hydroxylated α-cristobalite SiO2(101) (single silanols, 4.9 OH/nm²), band of the O-H stretch of weakly hydrogen-bonded OH bonded to Si (the highest in wavenumber of 3 such; one mode per cell) at the reacting site after the step Hf-O-H* + TiCl4 → Hf-O-TiCl3* + HCl (earlier: HfCl4 binds at O-H and loses Cl as HCl, then H2O replaces the grafted group's Cl with OH, releasing HCl (three times)), supercell cross-section 1.6 nm² by r2SCAN+rVV10 (remark: not checked against measurements; the product may have lower forms) -> surface-normal component of the infrared intensity per cell 14 km/mol